a shorted capacitor of wurtzite Al0.67Sc0.33N (0001) between Pt(111) electrodes, 10 cation planes thick, ordered alloy with zigzag chains of the rarer cation, fcc Pt strained to fit the film, abrupt single-domain model by RPBE on r2SCAN+rVV10 geometries (remark: the same calculation in HSE06 missed its lab check) => electron injection barrier at the electrode from which the polarization points away 1.67 eV, Schottky barrier for electrons ΦBn (P toward the contact) 1.96 eV, p-type Schottky barrier with polarisation pointing away from the interface 1.32 eV, hole barrier height for polarization directed toward the interface 1.02 eV
amorphous HfO2 with 6.7 OH per nm², reaction Hf(NMe2)4 → HfC8H24N4(H)* (in which the surface's O-H bond parts, with what it took from the surface in brackets; Hf(NMe2)4 = tetrakis(dimethylamido)hafnium) at a full inhibitor layer of 1,2,4-triazole (bound by triazole + OH* → C2H2N3* + H2O; 4.2 per nm²), 1.19 nm² cell, gas at 10 Pa by transition-state theory on r2SCAN+rVV10 (remark: not checked against measurements; one patch of a glass that a learned potential made; with estimated vibrations) => activation energy of the reaction from the adsorbed state, from the local Arrhenius slope at 250 °C 0.49 eV, log10 of the prefactor of the reaction from the adsorbed state in s⁻¹ at 250 °C 13.1, log10 k_fwd (k_fwd in s⁻¹, adsorbed reactant) at 250 °C 8.3, decadic logarithm of the reverse reaction rate constant, k in s⁻¹, at 250 °C 5.3, log10 of the one-way (forward) rate per site in s⁻¹ at 250 °C, with no reverse reaction 2.8
amorphous InGaZnO4 quenched at 270 K/ps, Zn atom (bonded to 4 O; 3.81 Å from the defect) at interstitial H (charge -1; as H on metal; nearest metals Ga at 1.6 Å, Ga at 2.0 Å, In at 2.6 Å, Zn at 3.5 Å and Zn at 3.5 Å) by HSE06 on r2SCAN geometries (remark: such values missed their lab check; a learned potential made the glass; usually not the lowest form at this charge) => C_Q(⁶⁷Zn) -24.2 MHz
Pca2₁ HfO2 with 18.8% Sn on the cation sites, stress-free, one quasi-random Hf26Sn6O64 cell, uniform polarization reversal with oxygen crossing the cation planes, through Pbcm by r2SCAN+rVV10 => volume per cation site at the transition state 32.34 Å3, theoretical energy band gap (at the transition state) 3.9 eV
SiO2 on Si0.75Ge0.25(001) strained to Si, Si dangling bond (backed by two Si and one Ge, a model of the Pb1 centre) near the interface, 1.0 Å into the Si0.75Ge0.25 from interface 1, total charge 0, reaction: Si• + H2O → Si-OH + H by HISS + transition-state theory with a kT/h prefactor (remark: one path at one site in one model; the released atom ends up bonded, not free; not checked against measurements) => log10 of the ZPE-corrected forward rate constant in s⁻¹ at 125 °C -11.6, log10 of the ZPE-corrected forward rate constant in s⁻¹ at 400 °C -1.4, decadic logarithm of the ZPVE-corrected rate constant of the reverse reaction in s⁻¹ at 125 °C -12.6, decadic logarithm of the ZPVE-corrected rate constant of the reverse reaction in s⁻¹ at 400 °C -1.9
Ge (Fd-3m) with Te on 1.56% of the Ge sites (6.8×10²⁰ cm⁻³), periodic array of neutral dopants, at the undoped r2SCAN lattice, no spin-orbit coupling, conduction band edge taken at L by HSE06 on r2SCAN geometries (remark: not checked against measurements; the band edge that is followed isn't the host's outermost in this method) => theoretical EC − EV of the undoped host 0.734 eV
baddeleyite (zirconia), vacancy–hydrogen defect pair (Va_Zr–H_i), charge -3 by r²SCAN (remark: such values missed their lab check) => O 1s binding energy shift relative to defect-free bulk in the initial-state approximation (single atom 1.5 Å from the defect centre) -0.11 eV, O 1s binding energy shift relative to defect-free bulk in the initial-state approximation (single atom 1.9 Å from the defect centre) -1.06 eV, O 1s binding energy shift relative to defect-free bulk in the initial-state approximation (single atom 2.3 Å from the defect centre) -1.07 eV, O 1s binding energy shift relative to defect-free bulk in the initial-state approximation (single atom 2.6 Å from the defect centre) -1.00 eV, O 1s binding energy shift relative to defect-free bulk in the initial-state approximation (single atom 2.7 Å from the defect centre) -1.10 eV, O 1s binding energy shift relative to defect-free bulk in the initial-state approximation (single atom 2.8 Å from the defect centre) -1.17 eV
Lu- and Nb-codoped o-HfO2 (Pca2₁), Lu at 6.25% and Nb at 6.25% of the cation sublattice, stress-free, one quasi-random Hf28Lu2Nb2O64 cell, uniform polarization reversal with oxygen crossing the cation planes, through Pbcm by HSE06 on r2SCAN+rVV10 geometries => theoretical energy band gap (at the transition state) 4.7 eV
molybdenum phosphide [P-6m2, no. 187], freestanding 4.93-nm-thick (0001)-oriented thin film, 31 atomic layers, both faces Mo-terminated, 300 K, current along [1-100] by RPBE on rescaled r2SCAN geometries (remark: not checked against measurements) => conductance per unit width in the ballistic limit 37.6 G₀/nm, ballistic conductance per unit area 0.587 ×10¹⁵ S/m², ballistic conductance per unit area normalised by its bulk value 0.983, bulk-normalized conductivity (CRTA, same τ as bulk) 0.785
gaseous PH2, name: phosphorus dihydride by ωB97M-V//ωB97X-D3(BJ) => energy change of the cation on relaxation from the neutral geometry 0.00 eV, anion relaxation energy (E_relaxed − E_neutral geometry) 0.00 eV
α-cristobalite SiO2(101) with a single-silanol density of 4.9 nm⁻², band of the bend of OH bonded to Si (mixed with the motion of the slab's own bonds; Si-O stretch of OH bonded to Si; 2 modes per cell) at the reacting site before the step O-H* + Hf(MeCp)2Me(OMe) → O-Hf(MeCp)2(OMe)* + CH4, 1.6 nm² cell by r2SCAN+rVV10 => relative contribution of the named vibration to the band 54 %
LaYO3 (perovskite), stress-free, space group Pnma by PBEsol (remark: not checked against measurements) => min. optical phonon freq. at Γ (20 atoms/cell, no NAC) 61 1/cm, Gamma-point frequency of the top optical branch (20-atom cell, nonanalytic term omitted) 604 1/cm
KTaO3 (perovskite), (001) film at +3% biaxial strain, space group Amm2 by LDA (remark: not checked against measurements) => strain energy E_strain relative to the zero-stress cell 130.1 meV per formula unit, ⟨σ∥⟩ (tension positive) 8.8 GPa
glassy Hf2Si2O5N2, reaction Hf-O + H2O → Hf-OH + H-O of one molecule with one Hf-O bond, at one 2.02 Å bond picked for a low transition state, with the attacked Hf bonded to 3 O and 2 N, and the leaving O to 3 Hf at angles of 122° and 133° to the bond by r2SCAN+rVV10 (remark: not checked against measurements; a learned potential made the glass; other bonds change too; the search is unsure in glasses with a metal) => pre-reactive complex energy relative to the separated reactants (free molecule and empty glass) -1.84 eV
MoNI2_ads + H_ads → MoNI_ads + HI_ads on Mo2N(001) (β phase, Mo/N-terminated) by rev-vdW-DF2 (remark: this method missed its lab check; only an estimate, as no saddle converged) => activation energy relative to the separately adsorbed reactants 1.94 eV
bare MgO (100) substrate, Si atom (bonded to 2 H and 2 Cl, and to O of the surface) of intact adsorbed SiH2Cl2, coverage 0.71 per nm² by HSE06 ΔSCF on r2SCAN+rVV10 geometries (remark: its lab check passed, but had no case like this; a bond of the surface opens) => Si 2p3/2 core-electron binding energy (CEBE) from the adsorbate-free substrate's vacuum level on a scale anchored to one measured line 106.34 eV
the reaction Al(Me-amd)Cl* → Al(Me-amd)* + Cl* on Al/Sc-terminated Al3Sc(111), Me-amd: N,N'-dimethylacetamidinate by harmonic transition-state theory on r2SCAN+rVV10//rev-vdW-DF2 (remark: the same calculation in rev-vdW-DF2 missed its lab check on barriers) => log10 kf(200 °C) in s⁻¹ 9.6, log10 kf(300 °C) in s⁻¹ 10.2, log10 kf(400 °C) in s⁻¹ 10.5, 300 °C reverse rate constant per site at unit coverages, log10(k/s⁻¹) 13.1
gaseous EtCOMe, name: 2-butanone by binary-encounter-Bethe (BEB) theory on Hartree-Fock orbitals with an ωB97M-V threshold => peak value of the total electron ionisation cross-section Q_ion 11.1 Å²
wurtzite ZnO [P63mc], N on O's site, net spin 2 μB at charge +3 and 1 μB at charge +2 by DD-r2SCAN + one-dimensional multiphonon theory with HSE06 coupling (remark: one charge is never the lowest (negative U); from an extrapolated curve; other routes probably dominate; such values missed their lab check badly, and real capture can be far faster) => direct MPE electron capture cross section at 300 K (initial charge +3) 1.5e-15 cm²
disilicon dinitride oxide, N knock-on, sinoite structure, axes c < b < a, bonded to 3 Si, 200-atom cell at 0 K, kicked along [0.34 0.45 -1], 51° from pointing at a bonded neighbour, on a line that passes 1.3 Å from the Si atom 1.1 Å ahead, one trajectory after a recoil of 17.2 eV by PBEsol on r2SCAN geometries (remark: not checked against measurements) => total formation energy of the relaxed residual defects 9.09 eV
non-crystalline In–Ga–Zn oxide with [In]:[Ga]:[Zn] = 2:2:1, Ga atom (bonded to 4 O; 3.82 Å from the defect) at interstitial H (charge -1; as H on metal; nearest metals Ga at 1.6 Å, In at 2.5 Å, Zn at 3.3 Å, Zn at 3.3 Å and In at 3.3 Å) by r²SCAN (remark: such values missed their lab check; a learned potential made the glass; usually not the lowest form at this charge) => C_Q(⁷¹Ga) -16.7 MHz, electric-field-gradient (EFG) asymmetry η 0.54
amorphous In-Ga-O with In:Ga = 1:2, Ga atom (bonded to 5 O; to 6 O without the defect; 3.96 Å from the defect) at an O vacancy holding one H (charge -1; as H on metal; the missing O was bonded to 2 In and 1 Ga; nearest metals Ga at 1.5 Å, In at 2.0 Å, In at 2.4 Å, Ga at 3.0 Å and Ga at 3.4 Å) by r²SCAN (remark: not checked against measurements; a learned potential made the glass; metals trap two of the electrons, and in HSE06 such forms are almost never as stable as charge +1; without the cell's charged background, about 0.2 eV higher per unit of positive charge; with the core hole its sign may differ) => initial-state Ga 1s binding energy relative to the average for gallium in the defect-free film 0.39 eV, defect-induced initial-state shift in the Ga 1s binding energy of the same atom -0.17 eV
cyclo[C(CH)CHCHCHCH] adsorbed on Rh(211) by rev-vdW-DF2 => net Bader charge of the adsorbate -0.36 e, adsorbate-induced work function change, one adsorbate per 1.07 nm² -0.69 eV, largest harmonic frequency of the adsorbed species 3132 1/cm
a free-standing (110) film of 16 cation layers cut from rock salt (Fm-3m) GaN, bare by r2SCAN+rVV10 (remark: not checked against measurements) => CN_eff (cation layer 1 from the surface, two-face average) 2.9, CN_eff (cation layer 2 from the surface, two-face average) 4.0, CN_eff (cation layer 3 from the surface, two-face average) 4.0, CN_eff (cation layer 4 from the surface, two-face average) 4.2, CN_eff (cation layer 5 from the surface, two-face average) 5.6, CN_eff (cation layer 6 from the surface, two-face average) 6.0
aluminum nitride, nitrogen antisite on the aluminum site, charge +1, spin 1/2, about Cs symmetry, nucleus: Al with 4 N at 1.86 to 2.11 Å, 3.12 Å from the atom with the most spin by r2SCAN on HSE06 geometries (remark: the isotropic part lacks core polarization) => ²⁷Al isotropic hyperfine coupling constant 27.4 MHz, ²⁷Al dipolar hyperfine coupling b (A∥ = a_iso + 2b) 3.16 MHz
regular O atom near the a-Al2O3/a-In3GaZn2O8 interface, 3.2 Å into the amorphous Al2O3 from interface 2, total charge +1, reaction: O-H → H on another O, sought towards the channel's middle by HSE06 (remark: one path at one site in one model; the bonds that change differ from those named; not checked against measurements) => energy barrier from the initial state to the transition state 1.07 eV
CuAl2 [I4/mcm], randomly placed Cu atoms on Al sites, 11.9 per 100 lattice sites, or 18% of the Al sites by r2SCAN on PBEsol geometries (remark: the lattice partly rebuilt itself on relaxing; a cell changed shape, which a film might not allow) => density of states at the Fermi level 0.31 states/(eV atom)
missing O atom with N added, near the boundary of amorphous Al2O3 on amorphous InGaZnO4, 0.4 Å into the amorphous Al2O3 from interface 2 by HSE06 (remark: one site in one model) => M_tot (spin) for charge state 0 1 μ_B, nearest-neighbor distance of the N atom, to Al, charge state 0 1.856 Å, IAO-based partial atomic charge on N at total charge 0 -0.76 e, maximum on-site spin moment from Hirshfeld partitioning, on N, charge state 0 0.67 μ_B
Mo (110), bare, reaction MoOCl4 → MoOCl3* + Cl* at a full inhibitor layer of acetic acid (bound by AcOH → C2H3O* + O* + ½ H2; 3.9 per nm²), 1.54 nm² cell, gas at 10 Pa by transition-state theory on optB88-vdW//r2SCAN+rVV10 (remark: not checked against measurements; from a constrained structure, not a true saddle; other bonds change too; with estimated vibrations) => log10 of the net turnover frequency in s⁻¹ at 250 °C, neglecting competing reactions 4.2, log10 of the net turnover frequency in s⁻¹ at 400 °C, neglecting competing reactions 4.1, log10 of the net turnover frequency in s⁻¹ at 550 °C, neglecting competing reactions 4.0
uncharged aqueous species [RuOF4(HF)], distorted octahedral, triplet by B3LYP-D4/C-PCM with no outer waters => highest normal-mode frequency (harmonic) 3782 1/cm
P21/c HfO2 with 6.25% of the cations replaced by Gd, charge-balanced by O vacancies at 1.56% site concentration, clamped to the polar phase's (001) plane at 0% biaxial strain, in its own lowest orientation, one quasi-random Hf30Gd2O63 cell by r2SCAN+rVV10 => theoretical density 10.029 g/cm^3, effective polar-mode frequency 343 1/cm
Bi + Bi system (two neutral atoms in free space), lowest electronic state found, relative to the separate atoms by scalar-relativistic ωB97M-V (remark: not checked against measurements) => pair interaction energy at an interatomic distance of 1 Å 468.4 eV, pair interaction energy at an interatomic distance of 1.1 Å 299.9 eV